{"formula": "AgAuV2O4", "sg": "Ama2, #40", "xc": "PBE+U", "volume per atom [Å³/atom]": 13.0}
{"formula": "Mg3ZnO4", "sg": "Pm-3m, #221", "case": "under biaxial strain of -1.6% in the (001) plane", "xc": "rigid-ion Morse (force field)", "volume per atom [Å³/atom]": 9.2}